First-principles data

## diamond-cubic germanium, substitutional Au impurity (Au<sub>Ge</sub>), at the measured lattice, charge 0, spin 1/2, about Cs symmetry, nucleus: Ge with 4 Ge at 2.45 to 2.49 Å, 4.55 Å from the atom with the most spin, mean of 2 alike
HSE results
remark: sensitive to the k-mesh; rough, as it's sensitive to the k-mesh; the isotropic part lacks core polarization
isotropic ⁷³Ge hyperfine constant: -4.62 MHz
b(⁷³Ge) (hyperfine tensor with A∥ = a + 2b): -1.01 MHz

## alpha-quartz germanium(IV) oxide, complex formed by a Ge vacancy defect and an O vacancy defect (Vac<sub>Ge</sub>–Vac<sub>O</sub>), charge +1, spin 1/2, about C1 symmetry, nucleus: Ge with 4 O at 1.70 to 1.92 Å, part of the defect, 4.25 Å from the atom with the most spin
DD-PBE0 on HSE06 geometries results
remark: the isotropic part lacks core polarization
isotropic ⁷³Ge hyperfine constant: 0.03 MHz
b(⁷³Ge) (hyperfine tensor with A∥ = a + 2b): -0.03 MHz

## zincblende SiGe (F-43m, No. 216), complex formed by a Sn-on-Ge substitution and a Si vacancy defect (Sn<sub>Ge</sub>–Vac<sub>Si</sub>), an ordered alloy, charge 0, spin 1, about C3v symmetry, nucleus: Ge with 4 Si at 2.39 to 2.41 Å, 4.01 Å from the atom with the most spin, mean of 6 alike
DD-PBE0 on HSE06 geometries results
remark: the ground state is unsure; probably depends on the cell's size; the isotropic part lacks core polarization
isotropic ⁷³Ge hyperfine constant: -1.86 MHz
b(⁷³Ge) (hyperfine tensor with A∥ = a + 2b): -0.86 MHz